Computed values

Crystal  System  Method  Remark  Result
Σ43 (761)[-111] symmetric tilt grain boundary in fcc Al  -  r2SCAN  not checked against measurements; the work of separation may be too high  work of separation 1.75 J/m²
Σ3 ATGB with boundary planes (11-1) and (-1-15) and tilt axis [1-10] in cubic rock-salt TaC  -  RPBE  not checked against measurements  work of separation 3.78 J/m²
Σ7 (41-50)[0001] symmetric tilt grain boundary in hcp Ru  -  r2SCAN  not checked against measurements  work of separation 4.73 J/m²
the Σ13 (31-40)[0001] symmetric tilt grain boundary in hcp Hf  -  PBEsol  not checked against measurements; the work of separation may be too high; may not be converged; the cut leaves faces that lie above the crystal's plain ones; may depend on the cell's size; the boundary is a wide layer  work of separation 3.61 J/m²
(33-62) twin boundary of WC-structured MoP  -  PBEsol  not checked against measurements  work of separation 3.66 J/m²
Σ99 (771)[1-10] symmetric tilt grain boundary in rock-salt TiN  -  r2SCAN  not checked against measurements; a lower structure may exist  work of separation 2.99 J/m²
(013) twin boundary of MnP-structured NiSi  -  PBEsol  not checked against measurements; the work of separation may be too high; may not be converged  work of separation 3.52 J/m²
metal-to-metal interface of fcc Rh(111) with an interfacial N dose of 12.4 × 10¹⁴ at/cm²  from the lower lead upward, close-packed rows aligned, the leads mutually twinned  r2SCAN  this method missed its lab check; an idealized interface; it has moments that may be an artifact  work of separation (at the weakest cut) 1.98 J/m²
CsCl-type NiAl Σ17 (334)[1-10] STGB  -  PBEsol  not checked against measurements; the cut leaves faces that lie above the crystal's plain ones  work of separation 3.71 J/m²
Σ13 (31-40)[0001] symmetric tilt grain boundary in hcp Re  -  RPBE  not checked against measurements; the cut leaves faces that lie above the crystal's plain ones  work of separation 4.86 J/m²
metal-to-metal interface of fcc Cu(111) with an interfacial N dose of 12 × 10¹⁴ at/cm²  from the lower lead upward, close-packed rows aligned, the leads mutually twinned  r2SCAN  this method missed its lab check; an idealized interface; the parted faces rebuild; a lower structure may exist  work of separation (at the weakest cut) 1.80 J/m²
bcc Mo(110)/H/bcc Mo(110) junction with 12.5 H atoms per nm²  bottom-up layer sequence, 0° between close-packed rows  RPBE  the same calculation in r2SCAN missed its lab check; an idealized interface  work of separation (at the weakest cut) 3.54 J/m²
the Σ53 (6-41)[11-2] symmetric tilt grain boundary in fcc Ir  -  r2SCAN  not checked against measurements  work of separation 4.64 J/m²
the (102)[010] symmetric tilt grain boundary in C11b MoSi2  -  RPBE  not checked against measurements; a lower structure may exist  work of separation 2.36 J/m²
(110) twin boundary of C54-type TiSi2  axis convention a < b < c (shortest to longest)  PBEsol  not checked against measurements; a lower structure may exist  work of separation 3.57 J/m²
Σ43 (335)[1-10] symmetric tilt grain boundary in fluorite CoSi2  -  r2SCAN  not checked against measurements; may include another fault beside the boundary; a lower structure may exist; may depend on the cell's size  work of separation 2.81 J/m²
Σ5 (430)/(100)[001] asymmetric tilt grain boundary in diamond-cubic C  -  HSE06  not checked against measurements  work of separation 8.64 J/m²
bcc W Σ11[1-10](332) symmetric tilt GB  -  RPBE  not checked against measurements  work of separation 4.56 J/m²
Σ29 (423)[11-2] symmetric tilt grain boundary in CsCl-type RuAl  -  PBEsol  not checked against measurements  work of separation 4.36 J/m²
Σ75 (7-51)[11-2] symmetric tilt grain boundary in CsCl-type IrAl  -  r2SCAN  not checked against measurements  work of separation 2.97 J/m²
(10-14) twin boundary in corundum Al2O3  -  PBEsol  not checked against measurements  work of separation 2.70 J/m²
(10-12) twin boundary of WC-structured TaN  -  PBEsol  not checked against measurements  work of separation 5.58 J/m²
D022 Al3Nb(112) / 7.3 Cl atoms per nm² / D022 Al3Nb(112) junction  from the lower lead upward, close-packed rows aligned, the leads mutually twinned  PBEsol  the same calculation in r2SCAN missed its lab check; an idealized interface  work of separation (at the weakest cut) 0.39 J/m²
WC-type WC (10-13) twin boundary  -  PBEsol  not checked against measurements  work of separation 7.18 J/m²
the (114)[1-10] symmetric tilt grain boundary in θ-CuAl2  -  RPBE  not checked against measurements  work of separation 1.84 J/m²
Σ51 (117)[1-10] symmetric tilt grain boundary in CsCl-type RhAl  -  r2SCAN  not checked against measurements  work of separation 3.69 J/m²
Σ13[-111](431) symmetrical tilt grain boundary in FCC silver  -  RPBE  not checked against measurements  work of separation 0.92 J/m²
the Σ5 (310)[001] symmetric tilt grain boundary in bcc Nb  -  r2SCAN  not checked against measurements  work of separation 3.65 J/m²
Σ11 (77-1)/(-5-57)[1-10] asymmetric tilt grain boundary in diamond-cubic Ge  -  PBEsol  not checked against measurements; a lower structure may exist; may depend on the cell's size  work of separation 1.72 J/m²
Σ15 (5-12)[11-2] symmetric tilt grain boundary in diamond-cubic Si  -  HSE06  not checked against measurements; may depend on the cell's size  work of separation 2.34 J/m²
Ta (bcc) Sigma 19 (116)/[1-10] symmetric tilt boundary  -  PBEsol  not checked against measurements  work of separation 4.47 J/m²
Σ13 (320)[001] symmetric tilt grain boundary in rock-salt MgO  -  r2SCAN  not checked against measurements  work of separation 1.60 J/m²